formula  space group  theory  remark  E_f [eV/atom]  experiment
Cu1 Li1 Se1  F-43m, no. 216  DFT (PBEsol)  -  -0.64  -
Ga2 P3 Sc1 Zr6  C2/m, no. 12  BEEF-vdW  -  -0.74  -
LuC3O6H3  R3m, no. 160  r2SCAN meta-GGA  -  -1.54  -
BaMg2S3  Immm  DFT-LDA  doubtful: it includes the strain energy of another functional's geometry  -1.84  -
C4 Si2 Ti3 V3  P3m1, no. 156  DFT-LDA  doubtful: it includes the strain energy of another functional's geometry  -0.75  -
Cl2 Nb1 Te2  C2/m, no. 12  HSE06+D3(BJ)  -  -0.82  -
D03 Cu3Al  -  HSE06 hybrid DFT  doubtful: it includes the strain energy of another functional's geometry  -0.19  Cu3Al (phase not stated): formation enthalpy -16.8 kcal/mol, or -0.182 eV/atom (298 K)
TiRh2Al  I4/mmm  r²SCAN+SOC  -  -1.08  -
Ag1 Hf1 Pd2  I4/mmm, no. 139  HSE06 hybrid DFT  -  -0.68  -
Ag1 Al2 Ca1 Ga1  I4mm, no. 107  WC  -  -0.38  -
ordered HfTe0.5Se1.5  Cm, no. 8  DFT (PBEsol)  doubtful: it includes the strain energy of another functional's geometry  -1.19  -
Al1 Ga2 P2 Sb1  Cm, no. 8  AM05  -  -0.30  -
Sb1 Sc1 Se1  I4/mmm, no. 139  DFT-LDA  -  -1.07  -
Au2 Se3 Ti1  Imm2, no. 44  r2SCAN meta-GGA  -  -0.47  -
InB3N3P  R3m  DFT-LDA  -  -0.39  -
Ge5 N8 Zr1  R-3m, no. 166  r2SCAN meta-GGA  doubtful: two programs disagree under PBEsol  -0.20  -